Calculated properties

## Ga2AlN3 in Cmc21, No. 36, (100) facet
DD-RSH-CAM, as a correction to r2SCAN results
ionisation energy of the most stable surface (DD-RSH-CAM): 7.03 eV
DD-RSH-CAM electron affinity: 2.43 eV

## Mg2SeS in R-3m, (10-14) surface
DD-RSH-CAM, as a correction to r2SCAN results
ionisation energy of the most stable surface (DD-RSH-CAM): 5.81 eV
DD-RSH-CAM electron affinity: 2.41 eV